Simulation summary

Crystal & Case & Theory & Remark & Activation energy from the adsorbed reactant [eV] & Transition-state energy referenced to the vapor-phase reactant [eV] & Transition-state destabilization relative to the clean surface, both energies referenced to the gas (positive = less stable) [eV] \\
\hline
reaction Rh(acac)(CO)2* → Rh(CO)2* + acac* on Rh(111) precovered with 1.3 acac per nm² & 1.57 nm² cell, acac: acetylacetonate & rev-vdW-DF2 & this method missed its lab check on clean surfaces' barriers & 1.20 & -2.01 & 0.31 \\